Crystal & Symmetry & Theory & Remark & ΔE$_{mix}$ vs. I4mm YRu$_2$AsP and I4mm YFe$_2$AsP [meV/atom] \\
\hline
As$_2$Fe$_3$P$_2$RuY$_2$ & C2, no. 5 & DFT (LDA) & doubtful: it includes the strain energy of another functional's geometry & 19.07 \\
AsFePRuY & C2, no. 5 & DFT (LDA) & doubtful: it includes the strain energy of another functional's geometry & 41.77 \\